HSE06 + spin-orbit coupling predicts that ThCr₂B₆ (Immm) has an intrinsic Seebeck coefficient along the c axis at 300 K of 0 μV K⁻¹, an intrinsic Seebeck coefficient along the c axis at 600 K of -2 μV K⁻¹ and an intrinsic Seebeck coefficient along the c axis at 900 K of -7 μV K⁻¹.
r²SCAN+rVV10 predicts that 197Au Mössbauer spectroscopy of Ba₂Au₂Bi₃ (C2/m) has a nuclear quadrupole splitting of Au of 0.60 mm/s, a principal component of the electric field gradient at the gold site of 5.64 ×10²¹ V/m² and an EFG asymmetry parameter η at the Au site of 0.09.
r²SCAN with HSE06 band edges predicts that chlorine substituting for oxygen in Li₄WO₅ (P-1) (2i site, fractional coordinates 0.28, 0.01, 0.25, growth regime where this defect forms most readily) (remark: further charges may be stable) has a defect formation energy at mid-gap of 0.69 eV.
r²SCAN+rVV10 gives ZrSe₂ (P6₃mc) (temp. 300 K) a frequency ω at which the normalized cumulative κL reaches 50% of 46 1/cm and a frequency ω at which the normalized cumulative κL reaches 90% of 123 1/cm.
r²SCAN+rVV10 gives Ag₂ZnSnTe₃S (Cm) a root-mean-square displacement of silver atoms along a at 298 K of 0.203 Å, a root mean square displacement (RMSD) of Ag along the crystallographic b axis at 298 K of 0.190 Å, a root-mean-square displacement of silver along the c axis at 298 K of 0.186 Å, a root-mean-square displacement of zinc atoms along a at 298 K of 0.138 Å, a root mean square displacement (RMSD) of Zn along the crystallographic b axis at 298 K of 0.141 Å and a root-mean-square displacement of zinc along the c axis at 298 K of 0.146 Å.
r2SCAN meta-GGA predicts that Y₈MgAg₂ (C2/m) has a TCW of 29 K.
r²SCAN with HSE06 band edges gives La on Ba's site in BaBiSbO6 (P-31c) (in equilibrium with the phases into which the crystal would decompose) (remark: further charges may be stable) a defect formation energy at mid-gap of 0.24 eV.
r²SCAN+rVV10 predicts that Ba₆PdAs₂ (C2/m) has a mean atomic volume of 49.2 Å^3/atom.
r²SCAN + spin-orbit coupling gives full-Heusler Fe₂NbGa (Fm-3m) a m_orb(Fe) for M ∥ a of 0.047 μ_B.
r2SCAN meta-GGA predicts that Y12Co6Pb (Im-3) has a magnon bandwidth of 337 meV.
HSE06 hybrid DFT predicts that Cu3Al4PaO12 (Im-3) has a size of the largest magnetic moment inside any copper atomic sphere of 0.75 μ_B.
r2SCAN meta-GGA predicts that LiPbP₃O₉ (P-1) (temp. 300 K) has a median mean free path (MFP) of heat-conducting phonons of 6.9 nm and a median lifetime of the phonons responsible for heat conduction of 3.8 ps.
r²SCAN + spin-orbit coupling gives electrons in AgAuTeSe3 (P21/m) (remark: The undoped crystal's own electrons and holes change the coefficient by 10 μV/K or more up to 10¹⁹ per cm³ at 300 K, up to 10²⁰ at 600 K and up to 10²⁰ at 900 K, and the second set's often at heavier doping and lower temperature too. Those values, of which some even have their sign reversed, hang on the overlap, and on giving electrons and holes the same relaxation time. r2SCAN can close a real gap. HSE06 gives these bands a gap of 0.28 eV) a 600 K Seebeck coefficient when doped to 1e+18 carriers per cubic centimeter of 7 μV K⁻¹ and a 600 K Seebeck coefficient when doped to 1e+19 carriers per cubic centimeter of -16 μV K⁻¹.
r2SCAN meta-GGA predicts that the 197Au Mössbauer spectrum of La2Pt3AuGa4 (P-4m2) has a nuclear quadrupole splitting of Au of 0.72 mm/s, a principal component of the electric field gradient at the gold site of 6.82 ×10²¹ V/m² and an EFG asymmetry parameter η at the Au site of 0.00.
r²SCAN+rVV10 with HSE06 band edges predicts that a mercury self-interstitial in Hg(NO₃)(OH) (P2₁/c) (in equilibrium with the competing phases the host would decompose into) (remark: further charges may be stable) has a formation energy E_f of the defect with charge +1 for a Fermi level at the top of the valence band of 0.12 eV.
r²SCAN + spin-orbit coupling gives La₃MnPt₈ (R3m) a magnetocrystalline anisotropy constant of 0.093 MJ/m³ and a MCA energy of 0.13 meV per magnetic atom.
r²SCAN+rVV10 gives gold(111) on a rock salt-structured sodium chloride (001) substrate an interface spacing of 3.09 Å.
r²SCAN+U predicts that Cu₆CrO₈ (Pm-3) (temp. 300 K) has a lattice thermal conductivity of 15 W/mK, a phonon thermal conductivity of the isotopically pure crystal of 15 W/mK, a κ_lat (grain size 100 nm) of 8.7 W/mK, a thermal diffusivity of the lattice of 4.8 mm²/s, a volumetric specific heat at constant volume of 3.09 MJ/(m³ K) and an anharmonic phonon line width in % of frequency (heat-capacity-weighted average) of 2.6.
r2SCAN meta-GGA gives YScRu4 (F-43m) a Curie transition temperature of 30 K, a magnetic transition temperature from mean-field theory (MFT) of 39 K, a TCW of 39 K, a magnon bandwidth of 196 meV, a stiffness constant D in the magnon dispersion E = Dq² of 901 meV Å² and a micromagnetic exchange stiffness of 2.2 pJ/m.
r²SCAN with HSE06 band edges predicts that silicon substituting for vanadium in BiZn₂VO₆ (P-1) (growth conditions most conducive to defect formation) (remark: further charges may be stable) has a defect formation energy at mid-gap of 0.57 eV.
r²SCAN+U+rVV10 shifted to the HSE06 gap predicts that CsAgVBr₆ (C2) has a 589 nm absorption coefficient due to k-conserving transitions of 10 per μm.
r²SCAN with HSE06 band edges predicts that an indium self-interstitial in Mg₂InPN₄ (Pmn2₁) (in equilibrium with the competing phases the host would decompose into) (remark: further charges may be stable) has a formation energy E_f of the defect with charge +3 for a Fermi level at the top of the valence band of 0.01 eV.
GW (G0W0@r²SCAN) predicts that CuSi₂P₃ (Cc) has a calculated energy gap of 1.05 eV.
r²SCAN+rVV10 predicts that CeAg₂HgCl₈ (P2/m) has an EFG asymmetry parameter η at the Ag site of 0.33, a principal component of the electric field gradient at the mercury site of -33.5 ×10²¹ V/m², an EFG asymmetry parameter η at the Hg site of 0.25, a modulus of the mercury nuclear quadrupole coupling e²Qq/h of 313 MHz and a highest ν_NQR(Hg) of 158 MHz.
r²SCAN+rVV10 with HSE06 band edges predicts that manganese substituting for cadmium in ordered CdTe₀.₇₅Se₀.₂₅ (Pmm2) (under growth conditions most conducive to the defect, on the 1a site at (0, 0, 0)) (remark: further charges may be stable) has a formation energy E_f of the defect with charge +2 for a Fermi level at the top of the valence band of 1.09 eV, a formation energy E_f of the defect with charge +1 for a Fermi level at the top of the valence band of 0.55 eV and a formation energy E_f of the defect with charge 0 for a Fermi level at the top of the valence band of 0.33 eV.
r2SCAN meta-GGA gives Cr₂RuSe₄ (P-1) a TN of 311 K and a minimum spin-wave velocity of 30 km s⁻¹.
r²SCAN + spin-orbit coupling gives VFeNiRh (Pmmm) a m_orb(Fe) for M ∥ a of 0.053 μ_B, a m_orb(Rh) for M ∥ a of 0.025 μ_B and a Fe orbital magnetic moment (spin quantization axis along b) of 0.053 μ_B.
r²SCAN + spin-orbit coupling gives LaMnNi₄ (P-6m2) a La orbital moment for magnetization along the c axis of -0.013 μ_B, a Mn orbital moment for magnetization along the c axis of 0.003 μ_B, a m_orb(La) for M ∥ a of -0.007 μ_B and a m_orb(Mn) for M ∥ a of 0.012 μ_B.
r2SCAN meta-GGA predicts that Sr2Ir3AuSb4 (P-4m2) has a modulus of the gold nuclear quadrupole coupling e²Qq/h of 28.2 MHz and a highest ν_NQR(Au) of 14.1 MHz.
r2SCAN meta-GGA predicts that the 193Ir Mössbauer spectrum of Y2IrPd3Ge4 (P4mm) has a nuclear quadrupole splitting of Ir of 0.30 mm/s, a principal component of the electric field gradient at the iridium site of 1.97 ×10²¹ V/m² and an EFG asymmetry parameter η at the Ir site of 0.00.
r2SCAN meta-GGA predicts that SrAuGa (P6₃/mmc) has a principal component of the electric field gradient at the gold site of 32.1 ×10²¹ V/m² and an EFG asymmetry parameter η at the Au site of 0.00.
r²SCAN+rVV10 with HSE06 band edges gives manganese substituting for platinum in 1T-PtS₂ (P-3m1) (growth conditions most conducive to defect formation) a defect formation energy at mid-gap of 0.38 eV.